Computed values

Within r²SCAN, an O atom (bonded to 2 Ga and 2 Zn; 3.01 Å from the defect) at an O vacancy (charge 0; the missing O was bonded to 1 In and 2 Ga; nearest metals Ga at 1.5 Å, Ga at 1.7 Å, In at 2.4 Å, In at 3.2 Å and Ga at 3.6 Å) in amorphous InGaZnO<sub>4</sub> quenched at 3 K/ps (remark: such values missed their lab check; a learned potential made the glass) is found to have a ¹⁷O quadrupolar coupling constant C_Q of -2.58 MHz and a η<sub>Q</sub> of 0.12.